Calculated properties

Calculations on monoclinic Ag2 Ni1 Sn1 [Pm] (ε_biax = +2.25% in the (001) plane) with PET-OMat-S (machine-learned potential) yield an elastic strain energy of 5.519 meV atom⁻¹ and a mean in-plane stress σ∥ (positive = tensile) of 2.216 GPa.